With HSE06 hybrid DFT, we obtain for a complex of zirconium at the hafnium position and an interstitial copper atom in monoclinic HfO2 (charge +2, spin 1/2, about C1 symmetry, nucleus: Hf with 7 O at 2.04 to 2.23 Å and 1 Cu at 2.55 Å, 2.55 Å from the atom with the most spin, the lower in isotropic coupling's size of 2 such) (remark: hardly checked against measurements for such a metal; the isotropic part lacks core polarization) a ¹⁷⁷Hf isotropic hyperfine parameter a_iso of -5.48 MHz and an axial part (A∥ − A_iso)/2 of the ¹⁷⁷Hf hyperfine tensor of -0.31 MHz.
Calculations on the reaction O-H* + O-AlMe(OiPr)* → (O)2Al(OiPr)* + CH4 (later ligand exchange; following O-H* + AlMe2(OiPr) → O-AlMe(OiPr)* + CH4; the grafted Al is bonded to one O and one OH of the surface) on Si(100)-2×1 saturated with coadsorbed OH and H (one pair per dimer, all OH on one side of the row) (in-plane supercell area of 1.18 nm²) with r2SCAN+rVV10 (remark: not checked against measurements) yield an energy of reaction including desorption of the gaseous product of -0.33 eV, a reaction energy to the adsorbed products, before desorption of -0.47 eV and a desorption energy E_des of the gaseous product of 0.14 eV.
With rev-vdW-DF2, we obtain for an ordered monolayer of the alkyne C14H26 (R-C≡CH → RCC* + ½ H2, R = dodecyl) on bare NiAl(110) (3.46 molecules per nm², 2 per cell) (remark: this kind of calculation missed its lab check; such tilts were far too large) an average inclination of the tails to the substrate normal of 54.5 deg.
With r2SCAN meta-GGA, we obtain for C on Si's site next to Ti on Si's site in beta-Si3N4 (space group P63/m) (net spin 0 μB at charge 0 and 1 μB at charge -1, in a metastable form at charge -1) (remark: such values missed their lab check) a reorganization energy in charge state 0, from the optimized geometry of charge state -1 of 0.71 eV, a HR factor, q = 0, starting at the q = -1 geometry of 10, an effective phonon frequency ħΩ for charge state 0 in the 0/-1 configuration coordinate diagram of 58 meV, a reorganization energy in charge state -1, from the optimized geometry of charge state 0 of 0.69 eV, a HR factor, q = -1, starting at the q = 0 geometry of 10 and an effective phonon frequency ħΩ for charge state -1 in the 0/-1 configuration coordinate diagram of 55 meV.
With LC-ωPBE-D3(BJ)/SMD//B3LYP-D4 with no outer waters, we obtain for the formation of [VO(C2H4NO2)(H2O)3]⁺ from [VO(H2O)5]²⁺ and C2H4NO2⁻ with release of 2 H2O in aqueous solution (ligand, in any protonation state: glycinate) (remark: the same calculation in ωB97M-V/SMD missed its lab check; the method's mean absolute error on like measurements is 10.4 log units) a log10 of the association constant at 25 °C of 20.8.
Calculations on one Kr atom in amorphous LaAlO3 (at one cell's bottleneck, centred 1.81 Å from the nearest atom of the undisturbed glass, closest contact Kr to O 2.56 Å) with rev-vdW-DF2 on r2SCAN+rVV10 geometries (remark: not checked against measurements; a learned potential made the glass; bonds of the glass change; what the saddle joins is unconfirmed; the barrier is only a lower bound for its path; a lower path may be missing) yield a permeation activation energy E_P (maximum along the most favorable pathway through the glass, measured from the free gas) of 3.45 eV and a diffusion barrier (highest point on the lowest-barrier path through the glass, relative to the lowest-energy site) of 2.27 eV.
Calculations on hydrolytic cleavage of the silicon–nitrogen bond of the SiCN model compound SiF3-N(CH3)2 by H3O⁺ in aqueous acid (associative pathway, 3 additional explicit waters, etchant concentration 1 mol/L) with DLPNO-CCSD(T)/CBS//B3LYP-D4 plus ωB97M-V/SMD solvation (remark: this method missed its lab check) yield a free energy of the pre-reaction complex with respect to the isolated reactants at 25 °C of 41.0 kJ mol⁻¹, a Gibbs energy of activation for TS1 measured from the separated reactants (Si-O formation and H transfer, 25 °C) of 43.0 kJ mol⁻¹, a ΔG(INT) vs. separated reactants (adduct, 25 °C) of -35.0 kJ mol⁻¹, a Gibbs free energy ΔG at 25 °C of the second transition state, in which the Si–N bond breaks and H is transferred, referenced to infinitely separated reactants of 14.7 kJ mol⁻¹ and a free energy of the product complex with respect to the isolated reactants at 25 °C of -87.8 kJ mol⁻¹.
With rev-vdW-DF2//r2SCAN+rVV10, we obtain for O2 adsorbed on Ge(100)-(2×1) with one SH and one H per dimer, all SH on the same side of the row (adsorbed without dissociation, 0.78/nm²) (remark: not checked against measurements; at best metastable, as a reacted form is lower in r2SCAN+rVV10) an energy of adsorption, negative when adsorption is favorable of -0.09 eV.
Calculations on bond cleavage in adsorbed CH3O yielding CH3* + O* on the Mo/Si termination of tetragonal MoSi2(110) with harmonic transition-state theory on r2SCAN+rVV10//rev-vdW-DF2 (remark: the same calculation in rev-vdW-DF2 missed its lab check on barriers) yield a decadic logarithm of the forward rate coefficient in s⁻¹ at 200 °C of -0.4, a decadic logarithm of the forward rate coefficient in s⁻¹ at 300 °C of 1.8, a decadic logarithm of the forward rate coefficient in s⁻¹ at 400 °C of 3.4 and a log10 of the reverse rate constant in s⁻¹ at 300 °C, per site at unit coverages of -5.5.
Calculations on the homogeneous gas-phase protolytic reaction between HfF4 and PH3 producing Hf(PH2)F3 and HF with r2SCAN-D4//ωB97X-D3(BJ) (remark: the same calculation in ωB97M-V missed its lab check on activation energies; the saddle lies below the separated products) yield an enthalpic barrier at 298 K from infinitely separated reactants along the singlet reaction path of 123.2 kJ mol⁻¹.
Calculations on P on Si's site in ZrSiO4 (space group I41/amd) (charge -1) with r2SCAN meta-GGA yield an average Bader charge of 2 O atoms 3.2 Å from the defect center of -1.46 e, a net atomic charge from Bader analysis for one Zr atom 3.4 Å from the center of the defect of 2.73 e, a net atomic charge from Bader analysis for one O atom 3.4 Å from the center of the defect of -1.49 e, a net atomic charge from Bader analysis for one O atom 3.5 Å from the center of the defect of -1.48 e, an average Bader charge of 2 O atoms 3.6 Å from the defect center of -1.48 e and a net atomic charge from Bader analysis for one O atom 3.9 Å from the center of the defect of -1.49 e.
With harmonic transition-state theory on rev-vdW-DF2, we obtain for N2H4* → NH2NH* + H* on Ru(0001) with 1.3 hfac ligands per nm² preadsorbed (1.59 nm² cell, hfac: hexafluoroacetylacetonate) (remark: this method missed its lab check on clean surfaces' barriers; any barrier to entering the layer is left out) a log10 of the unblocked reaction probability per gas-surface encounter at 300 °C (no blocking by the layer) of 0.0.